Task: estimate the r²SCAN result for an In atom (bonded to 5 O; 3.23 Å from the defect) at an O vacancy holding two H (charge 0; as two H on metals; the missing O was bonded to 1 In and 2 Zn; nearest metals Zn at 2.0 Å, In at 2.0 Å, Zn at 2.3 Å, In at 3.2 Å and Ga at 3.5 Å) in amorphous In-Ga-Zn oxide (In:Ga:Zn = 3:1:2) (remark: not checked against measurements; a learned potential made the glass; with the core hole its sign may differ).
Answer: initial-state In 1s binding-energy shift (relative to its element's mean in the defect-free film) 0.44 eV and initial-state In 1s binding-energy shift (relative to the same atom without the defect) 0.04 eV

Q: What does HSE give for Al on Si's site next to interstitial H in 3C-SiC (space group F-43m) (in its lowest form at each charge) (remark: not checked against measurements)?
A: The relaxation volume (charge 0) is 5.9 Å³, the slope of the formation energy with tensile biaxial strain in the (001) plane (charge 0, minimum over orientations) is -132 meV/%, the slope of the formation energy with tensile biaxial strain in the (001) plane (charge 0, maximum over orientations) is -79 meV/%, the slope of the formation energy with tensile strain under uniaxial stress along [110] (charge 0, minimum over orientations) is -90 meV/% and the slope of the formation energy with tensile strain under uniaxial stress along [110] (charge 0, maximum over orientations) is -18 meV/%.

Q: What does HISS + transition-state theory with a kT/h prefactor give for an O dangling bond (backed by two Al) near the interface of amorphous Al2O3 on monolayer WSe2 (1.3 Å into the amorphous Al2O3 from interface 1, total charge 0, reaction: O-H + H′2 → O-H′ + HH′) (remark: one path at one site in one model; not checked against measurements)?
A: The log10 of the zero-point-corrected forward rate per second (at 125 °C) is 2.0, the log10 of the zero-point-corrected forward rate per second (at 400 °C) is 6.7, the log10 of the zero-point-corrected reverse rate per second (at 125 °C) is 2.0 and the log10 of the zero-point-corrected reverse rate per second (at 400 °C) is 6.7.

Task: estimate the LAK on r2SCAN geometries result for an O atom (bonded to 2 Ga and 1 Zn; 2.77 Å from the defect) (the lower in coupling of 2 such) at interstitial H (charge -1; as H on metal; nearest metals Ga at 1.6 Å, Ga at 2.7 Å, Zn at 3.0 Å, Zn at 3.0 Å and Ga at 3.1 Å) in gallium zinc oxide (amorphous, 2 Ga per 1 Zn) (remark: such values missed their lab check; a learned potential made the glass; usually not the lowest form at this charge).
Answer: quadrupole coupling C_Q of ¹⁷O 5.03 MHz

Task: estimate the LAK on r2SCAN geometries result for cubic SrTiO3 (Pm-3m) with Y on 3.7% of the Sr sites (6.2×10²⁰ cm⁻³) (periodic array of neutral dopants, at the undoped r2SCAN lattice, no spin-orbit coupling) (remark: not checked against measurements; forms that distort the whole host were lower).
Answer: number of free electrons per dopant 1

Task: estimate the r2SCAN molecular dynamics result for one impact of a neutral 25 eV Ar atom on initially bare monoclinic HfO2(-111), after adding 10.7 HF per nm² (incident along the normal, on a line that passes 1.26 Å from H 0.3 Å below the top and 1.79 Å from F 0.2 Å below the top, slab at 0 K, depths below the host's highest atom, negative above it) (remark: the total energy wasn't well conserved; one trajectory, not a mean).
Answer: kinetic energy of the projectile (at 1.2 fs) 25.02 eV, kinetic energy of the projectile (at 7.1 fs) 24.94 eV, kinetic energy of the projectile (at 13 fs) 24.27 eV, kinetic energy of the projectile (at 19.1 fs) 21.98 eV, kinetic energy of the projectile (at 25.6 fs) 18.82 eV and kinetic energy of the projectile (at 32.8 fs) 13.02 eV

Task: estimate the HSE06-D3(BJ)//r2SCAN+rVV10 result for the reaction SiH2(g) → SiH2* (addition to dangling bonds; the Si atom bridges the two sites) at two bonded surface atoms (bare C and bare C) on otherwise H-passivated C(110) diamond surface (lateral cell area of 1.07 nm²) (remark: not checked against measurements; a structure isn't fully relaxed).
Answer: reaction energy (from the separated reactants to the product) -3.46 eV

Q: What does optB88-vdW//rev-vdW-DF2 give for the reaction Al(CH3)2(Cp)* → Al(CH3)2* + (Cp)* on Al-terminated D023-ZrAl3(110) (remark: the same calculation in rev-vdW-DF2 missed its lab check; the barrier may be far too high, as the path may not begin at the reactant's lowest pose)?
A: The activation barrier from the adsorbed reactant is 0.40 eV and the energy of the transition state relative to the gas-phase reactant is -0.98 eV.

Q: What does rev-vdW-DF2 give for the band of the Hf-N stretch of NH2 bonded to Hf (the higher in wavenumber of 2 such; one mode per cell) at the reacting site after the step N-HfCl2(NH2)* + NH3 → N-HfCl(NH2)2* + HCl (earlier: HfCl4 binds at N-H and loses Cl as HCl, then NH3 replaces the grafted group's Cl with NH2, releasing HCl) on β-Si3N4(0001) covered with NH2 (6.0 nm⁻²) and NH (6.0 nm⁻²) (A_cell = 1.5 nm²) (remark: not checked against measurements; the product may have lower forms; less sure, as it couples to atoms that were held)?
A: The infrared intensity (per cell, field normal to the surface) is 9.6 km/mol.

Q: What does LAK ΔSCF on r2SCAN geometries give for the O atom (of those within 4 Å) whose 1s level changes most at interstitial H (charge -1) in amorphous Ga-Zn oxide (Ga:Zn = 1:2) (remark: not checked against measurements; a learned potential made the glass; some sites include a lasting rearrangement of the glass; most sites probably have a lower form)?
A: The scatter (1σ) of the core-level O 1s binding-energy shift (over 29 sites) is 0.44 eV.

Task: estimate the r²SCAN result for an In atom (bonded to 6 O; 2.63 Å from the defect) at interstitial H (charge -1; as a hydroxyl; nearest metals In at 2.4 Å, Ga at 2.4 Å, In at 2.6 Å, In at 2.6 Å and In at 3.1 Å) in indium gallium oxide (amorphous, 2 In per 1 Ga) (remark: such values missed their lab check, which had only other elements; a learned potential made the glass; metals trap two of the electrons, and in HSE06 such forms are almost never as stable as charge +1; includes a lasting rearrangement of the glass).
Answer: quadrupole coupling C_Q of ¹¹⁵In -52 MHz and field-gradient asymmetry η 0.78

Task: estimate the LAK on r2SCAN geometries result for a Ga atom (bonded to 4 O; 3.75 Å from the defect) (the lower in coupling of 2 such) at an O vacancy holding one H (charge -1; as H on metal; the missing O was bonded to 2 In and 1 Ga; nearest metals In at 2.0 Å, In at 2.1 Å, Ga at 2.1 Å, Zn at 2.7 Å and Zn at 3.2 Å) in a-InGaZnO (In:Ga:Zn = 2:1:1) (remark: such values missed their lab check; a learned potential made the glass; it may ionize in a larger cell; metals trap two of the electrons, and in HSE06 such forms are almost never as stable as charge +1).
Answer: quadrupole coupling C_Q of ⁷¹Ga -5.0 MHz

Q: What does PW6B95-D3(BJ)//ωB97X-D3(BJ) give for the reactant complex of the gas-phase ligand exchange Ni(CH2CHCH2)Cp + Al(N(CH3)2)3 → Ni(N(CH3)2)Cp + Al(CH2CHCH2)(N(CH3)2)2 (spin multiplicity 1) (remark: not checked against measurements)?
A: The enthalpy at 298 K relative to the separated reactants is -32.4 kJ/mol.

Task: estimate the GGA-PBEsol result for the band of the wag of H bonded to Mo and Si (one mode per cell) at the reacting site after the step SiH4 → SiH3* + H* on bare molybdenum (110) substrate (A_cell = 1.1 nm²) (remark: such values missed their lab check in r2SCAN+rVV10; the product may have lower forms).
Answer: harmonic wavenumber 263 cm-1

Task: estimate the GGA-PBEsol result for a vacancy on the molybdenum sublattice adjacent to an oxygen interstitial defect (V_Mo–O_i) in Al8 Mo3 (space group No. 12) (Mo(4i) vacancy, cell angle β = 101°) (remark: not checked against measurements).
Answer: formation energy relative to that of O's most stable site (extreme Al-rich limit, where a native defect costs no energy) 0.32 eV, formation energy relative to that of O's most stable site (extreme Mo-rich limit, where a native defect costs no energy) 1.42 eV and formation energy relative to that of O's most stable site (chemical potentials midway between their two extremes) 0.32 eV

Q: What does HSE give for phosphorus substituting for silicon adjacent to nitrogen substituting for oxygen (P_Si–N_O) in Hf1 O4 Si1 (space group No. 141) (charge +1, spin 1/2, about Cs symmetry, nucleus: Hf with 7 O at 2.11 to 2.42 Å and 1 N at 2.32 Å, 2.32 Å from the atom with the most spin) (remark: the isotropic part lacks core polarization)?
A: The isotropic ¹⁷⁷Hf hyperfine coupling a is -14.7 MHz and the axial ¹⁷⁷Hf hyperfine coupling b (A∥ = a + 2b) is -0.58 MHz.

Q: What does r2SCAN+rVV10 give for a short-circuited VN(110)/Hf0.5Zr0.5O2(001)/VN(110) capacitor with a ferroelectric Pca2_1 film (8 cation planes thick, ordered alloy, rock-salt VN strained to fit the film, single domain, polarization counted from cubic fluorite) (remark: this method missed its lab check; the electrode is strained by up to 6.4%; an electrode reconstructed; an interface reacted; includes any change in the interface's bonding)?
A: The change in the electron barrier on polarization switching (pointing away from the electrode minus toward it) is 0.15 eV and the effective screening length is 0.013 Å.

Task: estimate the r2SCAN+rVV10 result for a neutral 180° wall between polar domains in SnS-structured monolayer SnGeTe2 (top Ge–Te, bottom Sn–Te) (wall initially centred on an upper-metal row, two walls per 10-cell supercell) (remark: not checked against measurements; the wall may be at a saddle, and functionals differ widely).
Answer: wall energy (negative if stripes are preferred) 64.48 meV/Å, wall width (from the steepest gradient between rows) 7.7 Å and peak polar displacement between the walls as a share of the uniform layer's 1.01

Task: estimate the HSE result for Ga_As near the Al2O3/cation-terminated In0.5Ga0.5As(001) interface (depth 2.6 Å into In0.5Ga0.5As from interface 1 (top cation-terminated In0.5Ga0.5As(001)/Al2O3 interface), bonded to 2 Ga and 2 In) (remark: one site in one model; its depth differs with its charge).
Answer: net spin moment (charge state +1) 1 μB, length of the Ga atom's shortest bond, to O (charge state +1) 1.912 Å, intrinsic atomic orbital (IAO) charge of the Ga atom (charge state +1) 0.52 e and largest Hirshfeld spin of one atom, on Ga (charge state +1) 0.27 μB

Task: estimate the r2SCAN+rVV10 result for a shorted capacitor of monoclinic (P21/c) Hf0.5Zr0.5O2 (001) between RuAl(110) electrodes (8 cation planes thick, ordered alloy, clamped to the polar phase's lattice, twofold axis a along the polar phase's long axis, CsCl-type RuAl strained to fit the film, abrupt single-domain model, at the wider of its two interfaces) (remark: not checked against measurements).
Answer: areal density of contacts from the film's Hf to the electrode's Ru 7.6 per nm², shortest length of contacts from the film's Hf to the electrode's Ru 2.67 Å, mean length of contacts from the film's Hf to the electrode's Ru 3.10 Å, areal density of contacts from the film's Hf to the electrode's Al 5.0 per nm², shortest length of contacts from the film's Hf to the electrode's Al 2.87 Å and mean length of contacts from the film's Hf to the electrode's Al 3.00 Å

Q: What does RPBE//rev-vdW-DF2 give for the reaction NiCp(NO)(g) + 23/2 O3(g) → Ni(s) + 5 CO2(g) + 1/2 N2(g) + 23/2 O2(g) + 5/2 H2O(g) (remark: this method missed its lab check, putting depositions too far uphill)?
A: The electronic reaction energy is -42.87 eV, the reaction free energy with each gas at 1 bar (200 °C) is -47.45 eV, the reaction free energy with each gas at 1 bar (300 °C) is -48.46 eV and the reaction free energy with each gas at 1 bar (400 °C) is -49.43 eV.

Q: What does DD-PBE0 on HSE06 geometries give for chromium substituting for aluminum (Cr_Al) in wurtzite AlN (charge +1, spin 1, about C3v symmetry, nucleus: Al with 4 N at 1.88 to 1.93 Å, 3.13 Å from the atom with the most spin, mean of 6 alike)?
A: The quadrupole coupling eQVzz/h of ²⁷Al is 4.12 MHz and the net spin on the atom (in its Voronoi cell) is 0.005 electrons.

Q: What does PBE0-D3(BJ)/SMD//B3LYP-D4 give for the bond-breaking attack of HF with H3O⁺ on the Si–Si bond of the Si model cluster SiH(SiH3)(OH)-SiH3 in water (extra explicit H2O: 3, etchant: 1 mol/L, preassociated, mechanism: associative) (remark: this method missed its lab check; in ωB97M-V/SMD it lies below a neighboring minimum, so is no barrier from that side)?
A: The Gibbs energy of the second transition state relative to the separated reactants (H transfer, 25 °C) is 61.6 kJ/mol.

Q: What does ωB97M-V/SMD//B3LYP-D4 give for IM2 in H2O-driven scission of the Si–Ge bond of the SiGe model cluster Si(GeH3)(OH)2–GeH3 in water (6 further explicit waters, in pure water, associative path; at this point: with the bond broken and a new group on the center)?
A: The intrinsic atomic orbital charge on the central Si is 1.56 e and the intrinsic atomic orbital charge on the leaving Ge is -0.37 e.